DFT results

Calculations on an O atom (in C7H12HfNO2; bonded to H, O and Hf; donating an H bond to O) of the adsorbed product of the step O-Hf(C5H5)(NMe2)2* + H2O2 → O-Hf(C5H5)(NMe2)(OOH)* + HNMe2 (earlier: HfCp(NMe2)3 binds at O-H and loses NMe2 as HNMe2) on α-cristobalite SiO2(101) with 4.9 single silanols per nm² (coverage 0.61 per nm²) with r2SCAN ΔSCF on r2SCAN+rVV10 geometries (remark: its lab check passed, but had no case like this; the product may have lower forms) yield an initial-state part of the O 1s shift (relative to the substrate's own line) of 1.48 eV.

With r²SCAN, we obtain for an O atom (bonded to 1 In, 1 Ga and 1 Zn; 2.93 Å from the defect) at interstitial H (charge -1; as H on metal; nearest metals Ga at 1.7 Å, Zn at 1.8 Å, Ga at 2.9 Å, Zn at 2.9 Å and Ga at 3.2 Å) in non-crystalline InGaZnO4 (remark: not checked against measurements; a learned potential made the glass; usually not the lowest form at this charge; without the cell's charged background, about 0.2 eV higher per unit of positive charge; with the core hole its sign may differ) an initial-state O 1s binding-energy shift (relative to its element's mean in the defect-free film) of -0.36 eV and an initial-state O 1s binding-energy shift (relative to the same atom without the defect) of -0.04 eV.

Calculations on an ordered monolayer of the sulfonic acid C12H26O3S (R-SO3H → RSO3* + H*, R = dodecyl, H* on a surface anion) on bare monoclinic HfO2(001) substrate with BEEF-vdW on rev-vdW-DF2 geometries (remark: not checked against measurements; a small difference, which magnifies errors; at one density or more, includes a rearrangement of the surface) yield a reaction energy per added molecule (on going from 2.53 to 3.79 per nm², negative if favourable) of -2.4 eV.

With RPBE-D3//r2SCAN+rVV10, we obtain for thiophene adsorbed on bare Si(100), with buckled dimers (p(2×2)) (undissociated, 0.85 molecules/nm²) (remark: the same calculation in r2SCAN+rVV10 missed its lab check) an adsorption energy (negative if bound) of -1.65 eV.

With r2SCAN+rVV10, we obtain for a 4-atom Ag cluster on Ru(0001), with a full layer of H in fcc hollows (minimum-energy piled-up or vertical arrangement) a shortest Ag-Ag distance within the cluster of 2.71 Å, a shortest distance to a surface H atom of 2.05 Å, a net Bader charge on the cluster of 0.59 e, a net Hirshfeld spin moment on the cluster of 0.0 μB and an adhesion energy against the free cluster frozen in this shape (positive if bound) of 5.39 eV.